Calculated properties

I–Si bond scission of SiI* to I* + Si* over Mo(321) was studied in harmonic transition-state theory on rev-vdW-DF2 (remark: this method missed its lab check on barriers; the saddle is mainly another motion than the bond's breaking), where its lg(k_fwd/s⁻¹) at 200 °C equals 11.2, its lg(k_fwd/s⁻¹) at 300 °C equals 11.4, its lg(k_fwd/s⁻¹) at 400 °C equals 11.5 and its log10 kb (s⁻¹ per site, unit coverages) at 300 °C equals -8.4.
Within harmonic transition-state theory on RPBE//rev-vdW-DF2, the loss of one O atom from adsorbed HCOOH to the Ru(101̄1) surface, leaving CHOH* and O* is found to have a lg(k_fwd/s⁻¹) at 200 °C of 8.9, a lg(k_fwd/s⁻¹) at 300 °C of 9.8, a lg(k_fwd/s⁻¹) at 400 °C of 10.4, a log10 kb (s⁻¹ per site, unit coverages) at 300 °C of 2.5 and a base-10 logarithm of the reactive sticking coefficient at 300 °C of -8.4.
the loss of one H atom from adsorbed CCHCHCHCCHCH₂CO to the Rh(211) surface, leaving CCHCHCHCCCH₂CO* and H* was studied in harmonic transition-state theory on optB88-vdW//rev-vdW-DF2 (remark: the same calculation in rev-vdW-DF2 missed its lab check on barriers), where its lg(k_fwd/s⁻¹) at 200 °C equals 7.9, its lg(k_fwd/s⁻¹) at 300 °C equals 8.9, its lg(k_fwd/s⁻¹) at 400 °C equals 9.6 and its log10 kb (s⁻¹ per site, unit coverages) at 300 °C equals 7.2.